Computed values

Compound; Case; Theory; Remark; Result
hydroxylated anatase TiO2(001), with 4.7 terminal OH per nm²; N atom (bonded to 2 C, and to Ti of the surface) of intact adsorbed imidazole, coverage 0.78 per nm²; HSE06 ΔSCF on r2SCAN+rVV10 geometries; "not checked against measurements; the real surface's full reconstruction is left out"; core-level N 1s binding-energy shift (relative to N bonded to 2 C in gaseous imidazole) 0.73 eV
adsorbate-free Ta(110); "N atom (in C6H18HfN3; bonded to 2 C and Hf) of the adsorbed product of the step Hf(NMe2)4 → Hf(NMe2)3* + NMe2*, coverage 0.81 per nm²"; PBEsol ΔSCF on r2SCAN+rVV10 geometries; "not checked against measurements; the product may have lower forms; the hole is probably overscreened in this small cell; a charge-transfer final state, so the main line may lie higher"; BE(N 1s) + Φ(adsorbate-free surface) − BE(N 1s, N bonded to 2 C and Hf in Hf(NMe2)4 gas) 0.08 eV